Simulation summary

| Compound | Space group | Case | Method | Cell spin magnetic moment [μB] | Highest spin magnetic moment among all atomic sites [μB] |
|---|---|---|---|---|---|
| Zr3GeO8 | I-42m | gold at the zirconium position (Au(Zr)) (8-fold site), sublattice concentration 1/6 | vdW-DF2 | 1 | 0.332 |
| AgGaSe2O8 | C2/m | neutral silver-on-gallium antisite defect (Ag(Ga)), 48 atoms per supercell | r²SCAN | 2 | 0.624 |